According to r2SCAN meta-GGA, RuGeO4 (space group No. 65) has an E_f of -1.43 eV atom⁻¹.
According to PBEsol+D3, MgCd2S3 (space group P3m1) has a mean atomic volume of 23.7 A^3/atom.
At the r2SCAN meta-GGA level, Ag2Au (space group No. 164) shows an elastic constant C13 of 93.39 GPa, an elastic constant C33 of 180.8 GPa, an elastic constant C44 of 26.92 GPa, a VRH Poisson's ratio of 0.395, a longitudinal sound velocity vl (polycrystalline) of 3.446 km/s and a speed of sound (shear waves, polycrystal) of 1.435 km/s.
At the SevenNet-0 (machine-learned potential) level, Hg2Mg5S7 (space group No. 119) shows a lowest zone-center optical phonon frequency (negative if imaginary) of 23.66 cm⁻¹.
According to PET-OMat-S (machine-learned potential), CoPtNi2Si4 (space group No. 6) (-1% [100] uniaxial strain) has a strain energy of 0.620 meV/atom and a σ_uniaxial (tensile > 0) of -1.605 GPa.
At the SCAN level, alpha-gallium(III) oxide shows a calculated lowest direct band-gap energy E_dir of 3.576 eV. In experiments on it, the smallest direct gap is 5.3 eV (α (corundum)).
At the r²SCAN+D3(BJ) level, C16H10HgN4S4 (space group No. 5) shows a calculated lowest direct band-gap energy E_dir of 2.724 eV.
According to r2SCAN meta-GGA, HfTi2Cr2N5 (space group R3m) (-2.4% biaxial strain in the (10-10) plane) has a mean density of states in a window of roughly ±0.2 eV centred on EF of 0.276 states/eV per atom, a spin polarisation near the Fermi level of -25.76 %, a largest local magnetic moment (spin contribution) of 2.334 Bohr magnetons, a strain energy of 20.41 meV/atom and a ⟨σ∥⟩ (tension positive) of -14.50 GPa.
According to LAK, RhCo6Pt (space group No. 187) (remark: doubtful: it includes the strain energy of another functional's geometry) has an E_f of -0.10 eV atom⁻¹.
At the r²SCAN+rVV10 level, Mo2VSe2Te4 (space group No. 156) (under biaxial strain of -1% in the (0001) plane) shows a largest local magnetic moment (spin contribution) of 1.235 Bohr magnetons, a strain energy of 2.554 meV/atom and a ⟨σ∥⟩ (tension positive) of -1.633 GPa.
At the DFT-LDA level, SbAlPAs (space group No. 25) (remark: doubtful: it includes the strain energy of another functional's geometry) shows an E_f of 0.02 eV atom⁻¹.
At the r2SCAN meta-GGA level, Hf5Ru (space group No. 123) shows an E_f of -0.23 eV atom⁻¹.
At the r2SCAN meta-GGA level, Mg3CoAu2 (space group P4/mmm) shows an elastic constant C33 of 116.8 GPa, an elastic constant C44 of 64.86 GPa, a VRH Poisson's ratio of 0.311, a longitudinal sound velocity vl (polycrystalline) of 4.128 km/s, a speed of sound (shear waves, polycrystal) of 2.163 km/s and a θD from the mean sound velocity of 285.8 K.
According to GGA-PBEsol, MnCuCoAl (space group F-43m) has a magnetization M of 1.00 Bohr magnetons per atom.
At the r2SCAN meta-GGA level, KNbO3 (space group Pm-3m) (-0.5% uniaxial strain along [001]) shows an energy at which optical absorption first reaches 10 per micrometre of 2.833 eV, a reflectivity at 589 nm of 20.05 %, a n at 589 nm of 2.622, an optical constant k at λ = 589 nm of 0.000 and a n at 193 nm of 1.340. In experiments on unstrained KNbO3 (Amm2), the refractive index is 2.33 (at 633 nm).
According to HSE06 hybrid DFT, CsRbPdSe2 (space group No. 12) (C2/m-type order, 36% pairs of dissimilar atoms) has a mean atomic volume of 31.3 A^3/atom.
According to vdW-DF, Co2S (space group No. 63) (6 GPa) has a mean density of states in a window of roughly ±0.2 eV centred on EF of 0.905 states/eV per atom.
According to HSE06 hybrid DFT, La3RuSn (space group No. 221) (2 GPa) has a mean density of states in a window of roughly ±0.2 eV centred on EF of 0.374 states/eV per atom.
According to GGA-PBEsol, AlBN2 (space group P3m1) has a me* of 0.49 m_e.
At the HSE06 hybrid DFT level, CaGa2Te4 (space group No. 111) shows a calculated band-gap energy of 1.26 eV.
At the HSE06 hybrid DFT level, Sc3Hf2TiIr6 (space group Cmmm) shows an E_f of -1.12 eV atom⁻¹.
At the r2SCAN meta-GGA level, AgAlGeS4 (space group No. 82) (-2% [001] uniaxial strain) shows a hole eff. mass (directional harmonic avg.) of 1.248 m_e, a median energy of optical excitations of 6.471 eV, a strain energy of 0.666 meV/atom and a σ_uniaxial (tensile > 0) of -0.434 GPa.
At the HSE06 hybrid DFT level, CdGeCl6 (space group R-3) shows an elastic constant C33 of 62.95 GPa, an elastic constant C44 of 15.87 GPa, a VRH Poisson's ratio of 0.270, a longitudinal sound velocity vl (polycrystalline) of 3.624 km/s, a speed of sound (shear waves, polycrystal) of 2.033 km/s and a θD from the mean sound velocity of 234.4 K.
At the GGA-PBEsol level, HfRhPb (space group No. 62) (+0.75% [100] uniaxial strain) shows a mean density of states in a window of roughly ±0.4 eV centred on EF of 0.554 states/eV per atom, a strain energy of 0.141 meV/atom and a σ_uniaxial (tensile > 0) of 0.519 GPa.
At the EAM (force field) level, TaMoFe4 (space group No. 164) (under biaxial strain of +2.4% in the (0001) plane) shows a strain energy of 16.17 meV/atom and a ⟨σ∥⟩ (tension positive) of 8.042 GPa.
At the r2SCAN meta-GGA level, Li8TiSnO8 (space group Amm2) shows an E_f of -2.35 eV atom⁻¹.
According to r2SCAN meta-GGA, YLu2Sc3Pd6 (space group No. 71) (-0.5% [001] uniaxial strain) has a mean density of states in a window of roughly ±0.4 eV centred on EF of 0.599 states/eV per atom, a strain energy of 0.147 meV/atom and a σ_uniaxial (tensile > 0) of -0.508 GPa.
At the rVV10 level, Fe3SiTe2 (space group No. 194) shows an elastic constant C13 of 16.38 GPa, an elastic constant C33 of 56.89 GPa, an elastic constant C44 of 11.46 GPa, a largest local magnetic moment (spin contribution) of 2.275 Bohr magnetons and a VRH Poisson's ratio of 0.311.
At the PET-OMat-S (machine-learned potential) level, Fe3GaC2 (space group No. 194) shows a Hill-averaged shear modulus GH of 70.28 GPa, a Young's modulus (Voigt–Reuss–Hill average) of 186.5 GPa, an elastic constant C11 of 272.3 GPa, an elastic constant C12 of 136.2 GPa, an elastic constant C13 of 131.8 GPa and an elastic constant C33 of 271.1 GPa.
According to r2SCAN meta-GGA, Al4NP2As (space group No. 25) (remark: doubtful) has a hole eff. mass (directional harmonic avg.) of 0.394 m_e.
At the r2SCAN meta-GGA level, Y4Ag3Zn (space group No. 123) (+2% (001) biaxial strain, out-of-plane dimension fixed) shows an average nearest-neighbour interatomic distance of 3.159 Å, a shortest bond length from Y to its first coordination sphere of 3.135 Å and a longest center-to-vertex distance in the Y coordination polyhedron of 3.680 Å.
According to GGA-PBEsol, BaNb5O8 (space group No. 83) has an elastic constant C33 of 537.7 GPa, an elastic constant C44 of 81.08 GPa, a VRH Poisson's ratio of 0.279, a longitudinal sound velocity vl (polycrystalline) of 6.805 km/s, a speed of sound (shear waves, polycrystal) of 3.767 km/s and a θD from the mean sound velocity of 536.1 K.